Calculated properties

Crystal & Functional & Energy of reaction with atomic F [eV] \\
\hline
molecular F3Si-OCF3 & ωB97M-V (Psi4, def2-TZVPD, basis: jun-cc-pV(Q+d)Z) & -1.213 \\